Computed values

r2SCAN+rVV10, from the optical spectrum predicts that Nb5Co [Cmmm] has an intraband plasma frequency of 5.88 eV.
r2SCAN, from the optical spectrum gives dihafnium silicide [I4/mcm] an intraband plasma frequency of 3.61 eV.
PBEsol, from the optical spectrum predicts that L21 Ni2HfSn (wavelength: 555, thickness: 200) has an intraband plasma frequency of 4.11 eV.
r2SCAN, from the optical spectrum predicts that Ba1 In3 Mg1 [I-4m2] has an intraband plasma frequency of 3.91 eV.